Sb2OSe2 in No. 12 was studied in r2SCAN+D3(BJ) (remark: doubtful; without LO-TO splitting), where its highest zone-center phonon frequency equals 594 cm-1.

Sr2AlO3H in I4mm was studied in WC, where its mean electron effective mass equals 1.52 m_e.

Within r²SCAN, Hf2TiSiO8 in No. 119 (under 3 GPa) is found to have a calculated smallest direct gap of 4.289 eV.

Hf2As3S in No. 99 was studied in GGA-PBEsol, where its calculated band gap equals 0.00 eV.